First-principles data

[r2SCAN+rVV10] β-Si3N4(0001) with 6.0 NH2 and 6.0 NH per nm², band of the symmetric N-H stretch of weakly hydrogen-bonded NH2 bonded to Si (7 modes per cell) at the reacting site before the step N-H* + HfI4 → N-HfI3* + HI, 1.5 nm² cell (remark: not checked against measurements): integrated IR absorption intensity per cell, polarised along the surface normal = 0.0 km/mol
[DFT-PBEsol] α-cristobalite SiO2(101) with 4.9 single silanols per nm², band of the O-H stretch of hydrogen-bonded OH bonded to Si (the 4th highest in wavenumber of 4 such; one mode per cell) at the reacting site before the step Si-O-H* + HfCl4 → Si-O-HfCl3* + HCl (earlier: SiCl4 binds at O-H and loses Cl as HCl, then H2O replaces the grafted group's Cl with OH, releasing HCl (three times)), 1.6 nm² cell (remark: not checked against measurements; rough, from few k-points): absolute IR intensity A per cell (E ∥ surface, both directions summed) = 590 km/mol
[r2SCAN+rVV10] Si(110) covered with hydrogen except at the reacting site, band of the Si-H stretch of SiH bonded to Ge and two Si (one mode per cell) beside the reacting site before the step PH3(g) → PH2* + H* (at two bonded surface atoms (bare Ge and bare Ge)), 1.3 nm² surface cell (remark: not checked against measurements): integrated IR absorption intensity per cell, polarised along the surface normal = 5.1 km/mol
[DFT-PBEsol] amorphous InGaZnO4 surface model (OH coverage = 6.9 nm⁻²), band of the wag of CH2 bonded to C and N (mixed with the umbrella of CH3 bonded to C; 2 modes per cell) at the reacting site before the step O-H* + O-SiH2(NEt2)* → (O)2SiH2* + HNEt2 (earlier: SiH2(NEt2)2 binds at O-H and loses NEt2 as HNEt2), 1.2 nm² surface cell (remark: not checked against measurements; one small patch, and a learned potential made the glass): integrated IR absorption intensity per cell, polarised along the surface normal = 9.6 km/mol